| Compound | Space group | System | Functional | Calculated band gap [eV] |
|---|---|---|---|---|
| MgHgZn2TeSe3 | Cm | Cm order with 67% unlike pairs | TASK | 2.16 |